First-principles data

amorphous Al2O3 with 7.2 OH per nm², surface Al atom (bonded to 5 O, and to F of the adsorbate; 1.8 Å below the adsorbate-free surface's top heavy atom) beside intact adsorbed SF4, coverage 0.90 per nm²; PBEsol ΔSCF on r2SCAN+rVV10 geometries (remark: its lab check passed, but had no case like this; one small patch, and a learned potential made the glass; the surface is metastable, as it has a lower form; partly dissociated, with a bond stretched by over 18%; its calibration, in a metal, may not carry over; at best metastable, as a reacted form is lower); Al 2p3/2 core-level binding energy (CLBE, from the surface's pre-adsorption vacuum level, aligned to one measured peak): 79.73 eV
amorphous InGaZnO4 of low density (5.53 g/cm³), O atom (bonded to 2 In and 2 Zn; 3.46 Å from the defect) at interstitial H (charge -1; as a hydroxyl; nearest metals Ga at 2.4 Å, Zn at 2.5 Å, In at 3.1 Å, Ga at 3.4 Å and Zn at 3.6 Å); LAK on r2SCAN geometries (remark: such values missed their lab check; a learned potential made the glass; metals trap two of the electrons, and in HSE06 such forms are almost never as stable as charge +1; includes a lasting rearrangement of the glass); ¹⁷O QCC (C_Q): 2.19 MHz
In-Ga-Zn oxide (amorphous, 4:2:3 metal atomic ratio), O atom (bonded to 1 Ga and 2 Zn at 1.81 to 1.94 Å), melt-quench model no. 5, without defects; HSE06 on r2SCAN geometries (remark: such values missed their lab check; a learned potential made the glass); ¹⁷O QCC (C_Q): 4.75 MHz
interstitial N at the coincidence interface of tetragonal MoSi2(110) with Ti(0001), solute coverage 1 atom per 0.71 nm², 4:9 coincidence cell, 0.1° rotation, Ti strained 2.8% and 2.5%; r2SCAN (remark: this method missed its lab check; an idealized interface, with no sites tried inside the Ti; the conductor would break within itself first); ΔW_sep per solute atom (Rice-Wang), solute on the Ti fracture surface, negative for embrittlement: -0.59 eV; ΔW_sep (solute on the Ti fracture surface): -0.13 J/m²
wurtzite GaN doped with Ca on 6.25% of cation sites and charge-compensated by vacancies on 2.08% of the N sites, fully relaxed, single Ga45Ca3N47 SQS; LDA (remark: not checked against measurements); cell parameter a: 3.189 Å; cell parameter c: 5.171 Å
baddeleyite-type HfO2, ruthenium at an interstitial site, total magnetization (μB): 1 for q = -1, 0 for q = -2; HSE06 + one-dimensional multiphonon theory (remark: one charge is never the lowest (negative U); such values missed their lab check badly, and real capture can be far faster); direct multiphonon electron capture cross-section at 300 K, charge state -1: 4.8e-18 cm²; direct multiphonon electron capture cross-section at 150 K, charge state -1: 1.4e-18 cm²; direct multiphonon electron capture cross-section at 450 K, charge state -1: 7.7e-18 cm²; direct multiphonon electron capture coefficient at 300 K for the defect in charge state -1: 4.5e-11 cm³/s; Eσ for electron capture near 300 K, initial charge state q = -1: 0.04 eV
N dangling bond (backed by three Ga) with added H near the interface of SiO2 on the polar faces of GaN, 1.0 Å from the SiO2/N-face GaN(000-1) interface (interface 2), on the GaN side; r2SCAN (remark: one site in one model; a lower structure may be missing; not checked against measurements); binding energy (positive if bound) relative to interstitial H 4.8 Å into the GaN (Fermi level at the VBM of GaN): 2.41 eV; binding energy (positive if bound) relative to interstitial H 4.8 Å into the GaN (Fermi level at mid-gap of GaN): 3.58 eV; binding energy (positive if bound) relative to interstitial H 4.8 Å into the GaN (Fermi level at the CBM of GaN): 3.30 eV
gaseous IrHF3⁺, singlet, cation of: trifluorohydridoiridium; ωB97M-V//ωB97X-D3(BJ); electronic energy of the triplet state with respect to the singlet state: 0.46 eV
4H-SiC (space group P6_3mc, hexagonal), defect pair of a vacant carbon site and a titanium-on-silicon substitution, hk configuration, C(h) and Si(k) sites, total magnetic moment 1 μ_B for q = -1 and 0 μ_B for q = -2; HSE06; configuration-coordinate difference ΔQ between the q = -1 and q = -2 equilibrium geometries: 1.11 amu^½ Å; maximum ionic displacement between the -1 and -2 charge states: 0.10 Å
In-Ga-Zn oxide (amorphous, 2:2:1 metal atomic ratio), O atom (of a hydroxyl; neighbours In at 2.17 Å (which has 6 O), In at 2.26 Å (5 O), In at 2.46 Å (6 O); H at 0.988 Å; 0.99 Å from the defect) at interstitial H (charge -1; as a hydroxyl; nearest metals Zn at 2.5 Å, In at 2.6 Å, In at 2.6 Å, Zn at 2.9 Å and Ga at 3.0 Å); r2SCAN ΔSCF (remark: a learned potential made the glass; metals trap two of the electrons, and in HSE06 such forms are almost never as stable as charge +1; includes a lasting rearrangement of the glass; without the cell's charged background, about 0.2 eV higher per unit of positive charge); oxygen 1s core-level binding energy minus its mean value in the film without defects: 0.81 eV
bare Ru(0001) versus methylated amorphous SiO2 (a model of SiOCH), with 2.8 Si-CH3 and 1.4 OH per nm², initial uptake of RuO4 after the inhibitor butylamine (100 Pa; a full layer wherever it stays), precursor at 10 Pa; transition-state theory on optB88-vdW//r2SCAN+rVV10 (no better than guessing on published processes) (remark: r2SCAN+rVV10 missed its lab check on sticking probabilities; first steps on ideal surfaces, not a film's selectivity; one patch of a glass that a learned potential made; the slab may have a lower form; this approach missed its lab check on selectivity; uptake on Ru(0001) may be too high; uptake on SiOCH may be too low); log10 of the uptake selectivity for Ru(0001) over SiOCH (ratio of rates) at 150 °C: 12.0; log10 of the uptake selectivity for Ru(0001) over SiOCH (ratio of rates) at 250 °C: 10.5; log10 of the uptake selectivity for Ru(0001) over SiOCH (ratio of rates) at 350 °C: 9.5
Ir (space group Fm-3m, cubic), lanthanum diffusing by the vacancy mechanism, occupying the Ir lattice site, associated with a missing Ir atom; RPBE on r2SCAN geometries (remark: the same calculation in r2SCAN missed its lab check on differences between solutes; may not be converged with the cell's size); intrinsic diffusion activation energy (equilibrium vacancies): 2.79 eV; Ea for diffusion at constant cv: 1.31 eV
tantalum carbide Ta2C (space group P-3m1, trigonal), copper diffusing by the vacancy mechanism, occupying the Ta lattice site, associated with a missing Ta atom; r2SCAN (remark: not checked against measurements; activation energies built on it missed their lab check); migration barrier within the (001) plane: 3.41 eV; upper limit on the migration energy for diffusion in all three dimensions: 3.49 eV; highest saddle-point energy for solute jumps, relative to the most stable solute–vacancy pair: 3.07 eV
polar orthorhombic (Pca21) Hf0.5Zr0.5O2 with Ce on 6.25% of the cation sites, clamped to the polar phase's (001) plane at +2% biaxial strain, in its own lowest orientation, one quasi-random Hf15Zr15Ce2O64 cell; r2SCAN (remark: not checked against measurements); min(apc, bpc, cpc): 5.022 Å; intermediate pseudo-cubic cell parameter: 5.180 Å; longest pseudocubic lattice parameter: 5.392 Å
2H-AlN, silver-on-aluminum substitution, global-minimum configuration found for each charge state; HSE06 (remark: not checked against measurements); hydrostatic strain-induced shift in formation energy for charge state q = -1 at ΔV/V = -1.5%, with EF at the valence band maximum: 192 meV; hydrostatic strain-induced shift in formation energy for charge state q = -1 at ΔV/V = +1.5%, with EF at the valence band maximum: -188 meV; change in defect formation energy at -2% biaxial strain in the (001) plane for charge state -1, with the Fermi level at the VBM: 638 meV; change in defect formation energy at +2% biaxial strain in the (001) plane for charge state -1, with the Fermi level at the VBM: -673 meV; change in defect formation energy at -1% strain under uniaxial stress along [100] for charge state -1, most favorable orientation, Fermi level at the VBM: 117 meV; change in defect formation energy at +1% strain under uniaxial stress along [100] for charge state -1, most favorable orientation, Fermi level at the VBM: -124 meV
alpha-quartz SiO2 (space group P3221), As on Si's site next to Hf on Si's site, charge +1, atom: Hf with 4 O at 1.90 to 1.99 Å, part of the defect; r2SCAN ΔSCF (remark: such values missed their lab check, which had only other elements; the frozen core may make Hf's shifts 10 to 20% too large); Hf 4f BE shift referenced to the hafnium-on-silicon defect with charge 0: 1.15 eV; initial-state Hf 4f binding-energy shift with respect to the Hf_Si defect with charge 0: 1.18 eV; final-state contribution to the Hf 4f core-level shift relative to Hf on the Si site in charge state 0: -0.03 eV